formula  functional  remark  defect formation energy at the boundary minus that of the same defect in bulk IrAl [eV]
in-plane migration of the F interstitial along the Σ3 (112)[1-10] symmetric tilt boundary of CsCl-structure IrAl  RPBE  not checked against measurements  -1.95